Relaxed structures from a DFT study of the reaction SiH3CH3* → SiH2CH3* + H* on Si-terminated Mo3Si(110) precovered with 7.4 Br per nm²

They can include metastable forms and reference structures, such as a clean host or a free molecule. Learned potentials proposed many of the starting structures, and made any amorphous part.

A slab (Br10Mo48Si24), relaxed in rev-vdW-DF2 with the first 32 atoms held:
82
Lattice="11.9807 0 0 -3.9936 11.2955 0 0 0 25" pbc="T T F"
Si 5.99 0 6
Si 9.984 1.412 6
Si 1.997 2.824 6
Si 5.99 4.236 6
Si -1.997 5.648 6
Si 1.997 7.06 6
Si 5.99 8.472 6
Si -1.997 9.884 6
Mo 0.499 0.706 6.865
Mo 3.494 0.706 6.865
Mo -0.499 3.53 6.865
Mo 8.486 3.53 6.865
Mo 4.493 6.354 6.865
Mo 7.488 6.354 6.865
Mo 0.499 9.178 6.865
Mo 3.494 9.178 6.865
Mo 7.987 0.706 7.729
Mo 5.99 2.118 7.729
Mo 3.994 3.53 7.729
Mo 1.997 4.942 7.729
Mo 0 6.354 7.729
Mo -1.997 7.766 7.729
Mo 7.987 9.178 7.729
Mo 5.99 10.589 7.729
Mo 1.498 2.118 8.594
Mo 10.483 2.118 8.594
Mo 6.489 4.942 8.594
Mo 9.485 4.942 8.594
Mo 2.496 7.766 8.594
Mo 5.491 7.766 8.594
Mo -1.498 10.589 8.594
Mo 1.498 10.589 8.594
Si 4.003 1.427 9.414
Si 7.975 2.814 9.444
Si 4.008 5.643 9.427
Si 7.981 7.073 9.416
Si -0.005 8.49 9.439
Si -3.99 11.285 9.425
Si 0.002 4.239 9.454
Si 4.009 9.886 9.46
Mo 9.456 0.66 10.34
Mo 6.553 0.753 10.339
Mo 2.544 3.605 10.299
Mo 1.451 6.302 10.334
Mo -1.45 6.431 10.294
Mo 5.446 3.449 10.377
Mo -2.571 9.097 10.363
Mo 6.559 9.271 10.364
Mo 1.994 0.71 11.092
Mo 9.987 3.528 11.142
Mo 7.995 4.94 11.093
Mo 5.991 6.365 11.104
Mo 3.97 7.758 11.108
Mo 0.039 10.608 11.097
Mo -0.008 2.116 11.15
Mo 2.004 9.176 11.155
Mo 4.362 1.895 12.041
Mo 3.518 5.11 12.037
Mo -0.377 7.827 12.038
Mo 7.613 2.207 12.084
Mo 0.466 4.904 12.097
Mo 8.312 7.545 12.091
Mo 4.418 10.531 12.086
Mo 7.653 10.806 12.155
Si 1.987 2.897 12.691
Si 6.04 4.259 12.725
Si -1.943 5.655 12.694
Si 5.988 8.449 12.69
Si -1.951 9.937 12.654
Si 6.026 0.009 12.854
Si 9.987 1.446 12.873
Si 1.961 7.032 12.884
Br 3.214 1.977 14.529
Br 4.637 5.256 14.461
Br -0.83 8.97 14.456
Br 4.873 9.359 14.549
Br 7.222 3.061 14.556
Br 8.722 6.515 14.565
Br 8.081 10.606 14.669
Br 10.461 2.256 14.994
Br 1.893 11.067 15.142
Br 2.014 7.223 15.185
